We ran PBE on Sm₂Co₃Ge₅ in C2/c and found that its formation enthalpy is -0.6 eV/atom. When Ba₂SnTiO₆ in Amm2 is calculated with revPBE, the formation enthalpy is -2.6 eV/atom.